{"formula": "LaIn3", "sg": "Pm-3m", "xc": "DFT (r2SCAN)", "free-carrier plasma energy without interband screening [eV]": 5.83, "lowest bulk plasmon energy [eV]": 11.81, "quasi-static Q_LSPR (−ε1/ε2) at 633 nm": 0.85, "αs (opaque sample) [%]": 28, "luminous transmittance T_lum for a 10 nm thin film [%]": 22, "⟨ε2^inter⟩ (800–2500 nm)": 36}